Simulation summary

* wurtzite AlN [P63mc], Mg on Al's site: DFT (r2SCAN) minimum Mg–N interatomic distance in charge state 0 1.99 Å, Mg displacement from the ideal lattice site, charge state 0 0.10 Å
* Al<sub>7</sub>BN<sub>8</sub> [Cm], magnesium interstitial (Mg<sub>i</sub>), ordered alloy: DD-RSH-CAM (remark: the guest may have taken a host atom's site; this charge state isn't settled) minimum Mg–N interatomic distance in charge state -1 2.07 Å, minimum Mg–N interatomic distance in charge state -2 2.06 Å
* α-Si<sub>3</sub>N<sub>4</sub>, substitutional magnesium on the silicon site (MgSi), 6c site, 4-fold coordinated by nitrogen, average site–N distance 1.73 Å: DD-RSH-CAM minimum Mg–N interatomic distance in charge state 0 1.90 Å, Mg displacement from the ideal lattice site, charge state 0 0.05 Å, minimum Mg–N interatomic distance in charge state -1 1.90 Å, Mg displacement from the ideal lattice site, charge state -1 0.08 Å, minimum Mg–N interatomic distance in charge state -2 1.92 Å, Mg displacement from the ideal lattice site, charge state -2 0.04 Å